First-principles data

SrCu$_{2}$SiS$_{3}$Se [P1, #1], biaxial ε$_{∥}$ = -0.8%, (001) plane; DFT-PBEsol; lowest ω$_{opt}$(Γ) (< 0 if imaginary): 34.96 cm-1; average ε$_{∞}$: 7.111; long-wavelength index of refraction (isotropic average): 2.667
MgPd$_{2}$Al [Fm$\bar{3}$m, #225]; DFT-PBEsol; electron-phonon resistivity at 300 K: 5.5 μΩ cm
MgV$_{2}$Ga$_{4}$ [I4/mmm, #139]; DFT-r2SCAN; volume: 15.4 Å³/atom
CsRbKBi [F-43m]; PBEsol+D3; lowest ω$_{opt}$(Γ) (< 0 if imaginary): 42.82 cm-1
Zr6Mn2FeRh3 [Cmmm]; AM05; formation energy from the elements: -0.49 eV/atom
Ti$_{2}$Au [I4/mmm, #139]; SCAN; electronic density of states near the Fermi level (within about 0.2 eV): 0.418 states/eV per atom; average v$_{F}$: 4.222 10⁵ m/s
SrRu$_{2}$SiP [I4mm, #107]; LAK; electronic density of states near the Fermi level (within about 0.4 eV): 0.430 states/eV per atom
LaRhNiGa$_{2}$ [I$\bar{4}$m2, #119]; DFT-PBEsol; single-crystal elastic constant C33: 144.1 GPa; single-crystal elastic constant C44: 51.43 GPa; intraband plasma frequency ω$_{p}$ (isotropic average): 4.420 eV; ħω_p,ab: 3.521 eV; ω$_{p}$ ∥ c: 5.815 eV; ρ$_{0λ}$ averaged over transport directions: 12.29 10⁻¹⁶ Ω m²
CaLaAgSeTe2 [Cmcm]; DFT (LDA); direction-averaged hole mass m$_{h}$ (harmonic mean): 0.482 m0
Ga$_{2}$Al$_{2}$As$_{3}$Sb [C2, #5]; DFT-PBEsol; formation energy from the elements: -0.29 eV/atom
KTiF$_{2}$BrCl [I4/mmm, #139]; DFT-PBEsol; B$_{0}$: 49 GPa
AlB$_{2}$N$_{3}$ [I$\bar{4}$m2, #119], biaxial ε$_{∥}$ = +1.5%, (110) plane; PBEsol+D3(BJ); strain energy per atom: 5.694 meV/atom; average of the two in-plane principal stresses (tension taken as positive): 8.265 GPa